Simulation summary

* BAsSe<sub>4</sub> (I-4): r²SCAN+rVV10 calculated band gap E<sub>g</sub> 0.59 eV
* Mg<sub>2</sub>HfPd<sub>2</sub> (Cmmm): r2SCAN imaginary part of the dielectric constant due to interband transitions at 3 eV 9.3, imaginary part of the dielectric constant due to interband transitions at 5 eV 6.2
* K<sub>2</sub>FeSe<sub>2</sub> (Ibam): r²SCAN+rVV10 3p-projected electron count per K site in the occupied bands 6.0, occupied K 3p band centre relative to the VBM -14.42 eV, 3d-projected electron count per Fe site in the occupied bands 6.4, occupied Fe 3d band centre relative to the VBM -2.95 eV, 4p-projected electron count per Se site in the occupied bands 5.2, occupied Se 4p band centre relative to the VBM -2.60 eV
* Ca<sub>8</sub>NiPd<sub>2</sub> (Cm): r2SCAN (ρλ)_max (worst transport axis) 40.8 ×10⁻¹⁶ Ω m²
* CaF<sub>2</sub> (P-62m): r2SCAN valence-band separation E<sub>v1</sub> − E<sub>v2</sub> 0.00 eV
* CsPbHgBr<sub>5</sub> (C2/c): r²SCAN+rVV10 main component V<sub>zz</sub> of the EFG tensor at Cs 5.76 ×10²¹ V/m², asymmetry parameter of the electric field gradient at Cs 0.00, unsigned quadrupole coupling constant (QCC) of Cs 0.477 MHz, maximum cesium nuclear quadrupole resonance (NQR) frequency 0.102 MHz, main component V<sub>zz</sub> of the EFG tensor at Pb -20.2 ×10²¹ V/m², asymmetry parameter of the electric field gradient at Pb 0.13
* MnO(SO<sub>4</sub>) (C2/c): HSE06 calculated band gap E<sub>g</sub> 2.16 eV
* Fe<sub>2</sub>Ni (Pnma): r2SCAN formation enthalpy -0.03 eV/atom